Calculated properties

Potassium incorporated on the zinc sublattice in ordered inverse spinel zinc orthostannate (space group P4_122) (substitutional on Wyckoff letter c (multiplicity 4), oxygen coordination number 4, mean neighbour distance 1.99 Å) was studied in r2SCAN, where its Bader charge of the K atom (defect charge -1) equals 0.81 e.
A potassium interstitial in Al3GaP4 (space group P-43m) (alloy with an ordered atomic arrangement) was studied in r2SCAN, where its Bader charge of the K atom (defect charge +1) equals 0.57 e.